With DD-RSH-CAM, we obtain for B_P in GaAl3P4 (P-43m, no. 215) (ordered phase of the alloy) a ZPL energy for electron capture by the -1 charge state of 1.16 eV, a Franck–Condon shift for electron capture at charge -1 of 0.36 eV, an average phonon energy ⟨ħω⟩ for electron trapping at a defect of charge -1 of 46 meV, a lower bound on the HR factor for electron capture at charge -1 of 7.7, a classical CC-diagram barrier to nonradiative electron trapping by a defect of charge -1 of 0.46 eV and a photoluminescence peak energy for radiative recombination of a conduction-band electron with the defect in charge state -1 of 0.81 eV. With HSE06, we obtain for Bi on Te's site in Mg3CdTe4 (P-43m) (an ordered alloy) (remark: not checked against measurements) a ZPL energy for electron capture by the 0 charge state of 1.62 eV, a Franck–Condon shift for electron capture at charge 0 of 0.46 eV, an average phonon energy ⟨ħω⟩ for electron trapping at a defect of charge 0 of 25 meV, a lower bound on the HR factor for electron capture at charge 0 of 18.6, a classical CC-diagram barrier to nonradiative electron trapping by a defect of charge 0 of 0.73 eV and a photoluminescence peak energy for radiative recombination of a conduction-band electron with the defect in charge state 0 of 1.16 eV. With r²SCAN with HSE06 band edges, we obtain for Ba_Ga in Ga7AlAs8 (F-43m, no. 216) (ordered alloy, 24g site, CN = 4 (As), mean bond 2.46 Å) (remark: this method missed its lab check on levels) a ZPL energy for electron capture by the 0 charge state of 0.75 eV, a Franck–Condon shift for electron capture at charge 0 of 0.31 eV, an average phonon energy ⟨ħω⟩ for electron trapping at a defect of charge 0 of 16 meV, a lower bound on the HR factor for electron capture at charge 0 of 19.1, a classical CC-diagram barrier to nonradiative electron trapping by a defect of charge 0 of 0.16 eV and an emission linewidth at 300 K for electron capture by the 0 charge state of 0.30 eV. With r²SCAN with HSE06 band edges, we obtain for I_P in InAl3P4 (P-43m, no. 215) (ordered phase of the alloy) a no-phonon line energy for hole trapping by the defect in charge state 0 of 1.92 eV, a Franck–Condon shift for hole capture at charge 0 of 0.24 eV, an average phonon energy for hole capture in charge state 0 of 29 meV, a ΔEb (classical, nonradiative hole capture, q = 0) of 2.90 eV and a PL FWHM (300 K, hole capture, initial charge 0) of 0.28 eV. With DD-RSH-CAM, we obtain for Cu_i in MgZnO2 (Pmc21, no. 26) (ordered phase of the alloy) (remark: a lower state may be missing; this method missed its lab check on levels) a no-phonon line energy for hole trapping by the defect in charge state +1 of 3.32 eV, a Franck–Condon shift for hole capture at charge +1 of 1.66 eV, an emission peak energy for radiative hole capture in charge state +1 of 1.66 eV and a PL FWHM (300 K, hole capture, initial charge +1) of 0.76 eV. With HSE06, we obtain for C_Zn in MgZn3Se4 (P-43m, no. 215) (ordered phase of the alloy) a ZPL energy for electron capture by the +2 charge state of 1.64 eV, a Franck–Condon shift for electron capture at charge +2 of 0.77 eV, an average phonon energy ⟨ħω⟩ for electron trapping at a defect of charge +2 of 20 meV, a lower bound on the HR factor for electron capture at charge +2 of 38.8, a classical CC-diagram barrier to nonradiative electron trapping by a defect of charge +2 of 0.25 eV and a photoluminescence peak energy for radiative recombination of a conduction-band electron with the defect in charge state +2 of 0.87 eV. With r²SCAN with HSE06 band edges, we obtain for B_O in rhombohedral perovskite lanthanum aluminium oxide a ZPL energy for electron capture by the +4 charge state of 2.80 eV and a Franck–Condon shift for electron capture at charge +4 of 2.21 eV. With DD-RSH-CAM, we obtain for Ni_Zn in ordered inverse spinel dizinc stannate (P4122, no. 91) (at the 4a Wyckoff position with 6 O nearest neighbours, average distance 2.13 Å) (remark: this method missed its lab check on levels) a ZPL energy for electron capture by the +1 charge state of 3.20 eV, a Franck–Condon shift for electron capture at charge +1 of 1.01 eV, an average phonon energy ⟨ħω⟩ for electron trapping at a defect of charge +1 of 70 meV, a lower bound on the HR factor for electron capture at charge +1 of 14.4, a classical CC-diagram barrier to nonradiative electron trapping by a defect of charge +1 of 1.19 eV and a photoluminescence peak energy for radiative recombination of a conduction-band electron with the defect in charge state +1 of 2.19 eV. Calculations on Zr on Ga's site in GaAlSb2 (P-4m2) (an ordered alloy) with DD-RSH-CAM (remark: this method missed its lab check on levels) yield a no-phonon line energy for hole trapping by the defect in charge state 0 of 0.60 eV, a Franck–Condon shift for hole capture at charge 0 of 0.08 eV, an emission peak energy for radiative hole capture in charge state 0 of 0.53 eV and a PL FWHM (300 K, hole capture, initial charge 0) of 0.15 eV. Calculations on Sn_Se in MgZnSe2 (P-4m2, no. 115) (ordered phase of the alloy) with DD-RSH-CAM yield a ZPL energy for electron capture by the +1 charge state of 1.97 eV, a Franck–Condon shift for electron capture at charge +1 of 0.66 eV, an average phonon energy ⟨ħω⟩ for electron trapping at a defect of charge +1 of 22 meV, a lower bound on the HR factor for electron capture at charge +1 of 29.8, a classical CC-diagram barrier to nonradiative electron trapping by a defect of charge +1 of 0.66 eV and a photoluminescence peak energy for radiative recombination of a conduction-band electron with the defect in charge state +1 of 1.31 eV. Calculations on Ag_i in wurtzite beryllium monoxide (P63mc, no. 186) with DD-RSH-CAM (remark: a lower state may be missing; the guest may have taken a host atom's site; the carriers may be the host's own; this method missed its lab check on levels) yield a no-phonon line energy for hole trapping by the defect in charge state 0 of 7.95 eV, a Franck–Condon shift for hole capture at charge 0 of 1.35 eV, an emission peak energy for radiative hole capture in charge state 0 of 6.60 eV and a PL FWHM (300 K, hole capture, initial charge 0) of 0.90 eV. With r²SCAN with HSE06 band edges + a polaron self-interaction correction, we obtain for Ce on Ge's site in alpha-quartz GeO2 (P3121) (remark: not checked against measurements) a ZPL energy for electron capture by the +1 charge state of 3.95 eV, a Franck–Condon shift for electron capture at charge +1 of 1.50 eV, an average phonon energy ⟨ħω⟩ for electron trapping at a defect of charge +1 of 45 meV, a classical CC-diagram barrier to nonradiative electron trapping by a defect of charge +1 of 1.00 eV and an emission linewidth at 300 K for electron capture by the +1 charge state of 0.73 eV. With HSE06, we obtain for Ni_Al in luzonite Ga3AlAs4 (P-43m, no. 215) (ordered phase of the alloy) (remark: a charge may not be stable; this method missed its lab check on levels) a no-phonon line energy for hole trapping by the defect in charge state -2 of 1.42 eV, a Franck–Condon shift for hole capture at charge -2 of 0.18 eV, an average phonon energy for hole capture in charge state -2 of 20 meV, a lower bound on the Huang–Rhys factor S for hole capture in charge state -2 of 9.2, a ΔEb (classical, nonradiative hole capture, q = -2) of 2.08 eV and an emission peak energy for radiative hole capture in charge state -2 of 1.24 eV. Calculations on Ti_Mg in normal spinel magnesium aluminium oxide with r²SCAN with HSE06 band edges (remark: this method missed its lab check on levels) yield a no-phonon line energy for hole trapping by the defect in charge state +1 of 3.92 eV, a Franck–Condon shift for hole capture at charge +1 of 1.37 eV, an average phonon energy for hole capture in charge state +1 of 85 meV, a lower bound on the Huang–Rhys factor S for hole capture in charge state +1 of 16.2, a ΔEb (classical, nonradiative hole capture, q = +1) of 1.18 eV and a PL FWHM (300 K, hole capture, initial charge +1) of 0.83 eV. With HSE06, we obtain for Au_Zn in Zn4SeS3 (P-43m, no. 215) (ordered phase of the alloy) a ZPL energy for electron capture by the 0 charge state of 2.03 eV, a Franck–Condon shift for electron capture at charge 0 of 0.31 eV, an average phonon energy ⟨ħω⟩ for electron trapping at a defect of charge 0 of 27 meV, a classical CC-diagram barrier to nonradiative electron trapping by a defect of charge 0 of 2.35 eV, a photoluminescence peak energy for radiative recombination of a conduction-band electron with the defect in charge state 0 of 1.72 eV and an emission linewidth at 300 K for electron capture by the 0 charge state of 0.31 eV. With HSE06, we obtain for Nb_Y in YAl3N4 (Cm, no. 8) (ordered phase of the alloy) a no-phonon line energy for hole trapping by the defect in charge state +1 of 2.61 eV, a Franck–Condon shift for hole capture at charge +1 of 0.72 eV, an average phonon energy for hole capture in charge state +1 of 88 meV, a lower bound on the Huang–Rhys factor S for hole capture in charge state +1 of 8.1, a ΔEb (classical, nonradiative hole capture, q = +1) of 1.24 eV and an emission peak energy for radiative hole capture in charge state +1 of 1.89 eV. With DD-RSH-CAM, we obtain for Rh_Al in Al2SbAs (P-4m2, no. 115) (ordered phase of the alloy) a no-phonon line energy for hole trapping by the defect in charge state -1 of 1.05 eV, a Franck–Condon shift for hole capture at charge -1 of 0.22 eV, an average phonon energy for hole capture in charge state -1 of 25 meV, a lower bound on the Huang–Rhys factor S for hole capture in charge state -1 of 8.8, a ΔEb (classical, nonradiative hole capture, q = -1) of 0.78 eV and an emission peak energy for radiative hole capture in charge state -1 of 0.83 eV. With r²SCAN+rVV10 with HSE06 band edges, we obtain for Nb_Ge in cristobalite-like germanium(IV) selenide (I-42d, no. 122) (remark: this method missed its lab check on levels) a ZPL energy for electron capture by the +1 charge state of 1.50 eV, a Franck–Condon shift for electron capture at charge +1 of 0.15 eV, an average phonon energy ⟨ħω⟩ for electron trapping at a defect of charge +1 of 27 meV, a lower bound on the HR factor for electron capture at charge +1 of 5.7, a classical CC-diagram barrier to nonradiative electron trapping by a defect of charge +1 of 2.96 eV and an emission linewidth at 300 K for electron capture by the +1 charge state of 0.22 eV. Calculations on Co_C in silicon carbodiimide nitride (Si2CN4) (Aea2, no. 41) with HSE06 (remark: this method missed its lab check on levels) yield a ZPL energy for electron capture by the 0 charge state of 2.96 eV, a Franck–Condon shift for electron capture at charge 0 of 0.75 eV, an average phonon energy ⟨ħω⟩ for electron trapping at a defect of charge 0 of 99 meV, a lower bound on the HR factor for electron capture at charge 0 of 7.6, a classical CC-diagram barrier to nonradiative electron trapping by a defect of charge 0 of 1.62 eV and a photoluminescence peak energy for radiative recombination of a conduction-band electron with the defect in charge state 0 of 2.20 eV. With r²SCAN with HSE06 band edges, we obtain for Ar_i in B-diniobium pentoxide (remark: a lower state may be missing; the carriers may be the host's own; the guest may have taken a host atom's site) a ZPL energy for electron capture by the +3 charge state of 2.42 eV, a Franck–Condon shift for electron capture at charge +3 of 0.93 eV and an emission linewidth at 300 K for electron capture by the +3 charge state of 0.61 eV. With r²SCAN with HSE06 band edges, we obtain for Pd on Cd's site in zinc-blende CdS (F-43m) a ZPL energy for electron capture by the +1 charge state of 1.40 eV, a Franck–Condon shift for electron capture at charge +1 of 0.33 eV, an average phonon energy ⟨ħω⟩ for electron trapping at a defect of charge +1 of 28 meV, a lower bound on the HR factor for electron capture at charge +1 of 12.1, a classical CC-diagram barrier to nonradiative electron trapping by a defect of charge +1 of 0.85 eV and an emission linewidth at 300 K for electron capture by the +1 charge state of 0.32 eV. With r²SCAN+rVV10 with HSE06 band edges, we obtain for Re_Bi in BiSbTe3 (P2/m, no. 10) (ordered phase of the alloy) (remark: an unsure finite-size correction; a charge may not be stable; this method missed its lab check on levels) a no-phonon line energy for hole trapping by the defect in charge state 0 of 0.44 eV, a Franck–Condon shift for hole capture at charge 0 of 0.08 eV and a PL FWHM (300 K, hole capture, initial charge 0) of 0.15 eV. With HSE06, we obtain for Pt_Si in zircon-type ZrSiO4 a ZPL energy for electron capture by the 0 charge state of 3.36 eV, a Franck–Condon shift for electron capture at charge 0 of 1.63 eV, an average phonon energy ⟨ħω⟩ for electron trapping at a defect of charge 0 of 68 meV, a lower bound on the HR factor for electron capture at charge 0 of 24.0, a classical CC-diagram barrier to nonradiative electron trapping by a defect of charge 0 of 0.46 eV and a photoluminescence peak energy for radiative recombination of a conduction-band electron with the defect in charge state 0 of 1.73 eV. Calculations on Sc_Zn in zinc telluride (ZnTe) (F-43m, no. 216) with HSE06 (remark: this method missed its lab check on levels) yield a no-phonon line energy for hole trapping by the defect in charge state 0 of 1.72 eV, a Franck–Condon shift for hole capture at charge 0 of 0.16 eV, an average phonon energy for hole capture in charge state 0 of 21 meV, a lower bound on the Huang–Rhys factor S for hole capture in charge state 0 of 7.9, a ΔEb (classical, nonradiative hole capture, q = 0) of 3.70 eV and an emission peak energy for radiative hole capture in charge state 0 of 1.55 eV.